Calculated properties

r2SCAN+SOC gives La substituting for Sr in SrMg2Au (space group Cmcm) (1 in 8) an electronic DOS in a window of about ±0.4 eV centered on the Fermi energy of 0.519 states/eV per atom.
HSE06 predicts that a neutral N-on-Ga antisite defect in Zr10Ga6N (space group P-31m, No. 162) (cell size N_atoms = 34) has an electronic DOS in a window of about ±0.4 eV centered on the Fermi energy of 0.563 states/eV per atom.
r2SCAN gives SrPtAl6 (space group P4/mmm) (remark: doubtful) an electronic DOS in a window of about ±0.4 eV centered on the Fermi energy of 0.254 states/eV per atom.
WC gives CoPt7 (space group Fm-3m, No. 225) an electronic DOS in a window of about ±0.4 eV centered on the Fermi energy of 1.408 states/eV per atom, a spin polarization near EF of -28.89 % and a maximum spin magnetic moment on a single atom of 2.114 μ_B.
r2SCAN predicts that a neutral Al-on-Ga antisite defect (site 1 of 3) in Y2Pd3Ga4Al (space group P-4m2, No. 115) (cell size N_atoms = 30) has an electronic DOS in a window of about ±0.4 eV centered on the Fermi energy of 0.467 states/eV per atom.
SCAN+rVV10 predicts that a neutral Zr-on-Ti antisite defect in ZrTi2PdO (space group I4/mcm, No. 140) (cell size N_atoms = 30) has an electronic DOS in a window of about ±0.4 eV centered on the Fermi energy of 0.741 states/eV per atom.
LDA predicts that a neutral Ge-site vacancy in Ti4Co7Ge6 (space group Im-3m, No. 229) (cell size N_atoms = 34) has an electronic DOS in a window of about ±0.4 eV centered on the Fermi energy of 0.700 states/eV per atom.
PBEsol gives Ge substituting for As (site 3 of 3) in La2Rh3NiAs4 (space group P-4m2, No. 115) (12.5% Ge-doped) an electronic DOS in a window of about ±0.4 eV centered on the Fermi energy of 0.642 states/eV per atom.
r2SCAN+SOC gives Sc2Ti2BiSb (space group I4mm) an electronic DOS in a window of about ±0.4 eV centered on the Fermi energy of 1.058 states/eV per atom.
HSE12s gives Sr substituting for Zr in ZrSi2 (space group C2/c) (1 in 10) an electronic DOS in a window of about ±0.4 eV centered on the Fermi energy of 0.167 states/eV per atom.
r2SCAN gives Zr2RuGa8 (space group P4/mmm) an electronic DOS in a window of about ±0.4 eV centered on the Fermi energy of 0.354 states/eV per atom.
LAK predicts that ZrWN2 (space group P-6, No. 174) has an electronic DOS in a window of about ±0.4 eV centered on the Fermi energy of 0.151 states/eV per atom.
r2SCAN gives a neutral Ni-on-Si antisite (site 2 of 2) in RuCoNi2Si8 (space group I4/mmm) (24-atom cell) an electronic DOS in a window of about ±0.4 eV centered on the Fermi energy of 0.360 states/eV per atom.
MS-B86bl gives Rh6BSn4 (space group P63/mmc, No. 194) an electronic DOS in a window of about ±0.4 eV centered on the Fermi energy of 0.260 states/eV per atom.
HSE06 gives Zn substituting for Pd (site 4 of 4) in RhPt4Pd7 (space group P-3m1, No. 164) (3.57% Zn-doped) an electronic DOS in a window of about ±0.4 eV centered on the Fermi energy of 1.132 states/eV per atom.
r2SCAN+D3(BJ) predicts that a neutral Se-site vacancy in Sr2Cu3Se2O2 (space group I4/mmm, No. 139) (cell size N_atoms = 36) (remark: doubtful: a missing or small moment may come from starting with too little spin, or none) has an electronic DOS in a window of about ±0.4 eV centered on the Fermi energy of 0.295 states/eV per atom.
HSE06+D3(BJ) predicts that Al substituting for Sn (site 4 of 4) in Sn4S6SeTe (space group P3m1) (1 in 16) has an electronic DOS in a window of about ±0.4 eV centered on the Fermi energy of 0.103 states/eV per atom.
r2SCAN gives Sr substituting for La in LaGa2Al2 (space group I4/mmm, No. 139) (site fraction 1/9) an electronic DOS in a window of about ±0.4 eV centered on the Fermi energy of 0.412 states/eV per atom.
r2SCAN gives Hf substituting for Zr in Zr6C2N (space group P-31m) (1 in 18) (remark: doubtful: the cells may differ in a second way, such as a distortion that only some of them made, so their differences needn't come from the stated change) an electronic DOS in a window of about ±0.4 eV centered on the Fermi energy of 0.711 states/eV per atom.
HSE06 predicts that a neutral Cu-on-Si antisite defect (3-fold site) in CaLa2Cu4Si4 (space group Immm, No. 71) (cell size N_atoms = 33) has an electronic DOS in a window of about ±0.4 eV centered on the Fermi energy of 0.342 states/eV per atom.
SOGGA gives Pb substituting for Sn in Au2Cu2Sn (space group P4/mbm, No. 127) (site fraction 1/6) an electronic DOS in a window of about ±0.4 eV centered on the Fermi energy of 0.273 states/eV per atom.
rev-vdW-DF2 predicts that Ti3IrO (space group Cmcm, No. 63) has an electronic DOS in a window of about ±0.4 eV centered on the Fermi energy of 0.684 states/eV per atom.
HSE06 gives Ti5TaC5 (space group P-1, No. 2) an electronic DOS in a window of about ±0.4 eV centered on the Fermi energy of 0.276 states/eV per atom.
r2SCAN predicts that Zr substituting for Ti (next to 1 C and 5 N) in Ti3HfCN3 (space group Amm2) (8.33% Zr) has an electronic DOS in a window of about ±0.4 eV centered on the Fermi energy of 0.348 states/eV per atom.